Calculations on the (10-10) surface of ScRh4Ga3 (space group R-3m) (6.2 Å film) with HSEsol yield a density of states within about 0.2 eV of the Fermi energy of 0.377 states/eV per atom. Calculations on a cesium-for-radium substitution in NaCl-type radium oxide (1-in-16 replacement) with PBEsol (remark: doubtful: the moment doesn't fit the electron count, so bands are partly filled on this k-mesh) yield a total magnetization of the cell of 0.768 μB and a largest local spin magnetic moment μ_spin of 0.071 μB. With HISS, we obtain for a rhombohedral Au4InGa2(10-11) slab (space group R-3m, no. 166) (10.9 Å slab) (remark: doubtful: it includes the strain energy of another functional's geometry) a surface energy γ of 0.53 J m-2. With SG4, we obtain for the (100) surface of TaPt2Ni (space group Pmmn) (4.4 Å film) a WF of 5.05 eV. Calculations on a scandium-for-magnesium substitution in AlB2-type magnesium diboride (1-in-24 replacement) with PBEsol yield a density of states within about 0.4 eV of the Fermi energy of 0.221 states/eV per atom. Calculations on a neutral zirconium-site vacancy in monoclinic ZrBr2I2 (space group C2/c, no. 15) (30-atom supercell) with M11 yield a theoretical occupied-unoccupied gap of 5.705 eV. Calculations on a tetragonal NaAgC2(110) slab (space group P4/mmm, no. 123) (15.8 Å slab) with PBEsol yield an electron affinity χ of 4.01 eV. Calculations on an aluminum-for-cobalt substitution in tetragonal IrCoGa2 (space group P4/mmm, no. 123) (1-in-8 replacement) with r2SCAN (remark: doubtful) yield a substitutional energy of 1.19 eV.